First-principles data

compound & system & method & remark & result \\
\hline
isolated CO molecule on unsupported graphene with a V$_{6}$ pore (one hexagon removed) lined by 6 N atoms in place of C & - & r2SCAN+rVV10 & r2SCAN+rVV10 missed its lab check on the few such cases measured & relative energy of the membrane-crossing TS (free gas + sheet = 0) 0.177 eV; E$_{ads}$ (physisorption, negative = bound) -0.210 eV; permeation barrier height E(TS) − E(physisorbed) 0.39 eV \\
one H2O molecule on free-standing monolayer h-BN with a ten-atom hole (two fused rings) whose 8 rim atoms each carry one H & the relaxed defect's two sides differ, and one is called the upper & r2SCAN+rVV10 & r2SCAN+rVV10 missed its lab check on the few such cases measured; the molecule can also react with the sheet; only a gas that has settled in a well meets a barrier & relative energy of the membrane-crossing TS (free gas + sheet = 0) -0.279 eV \\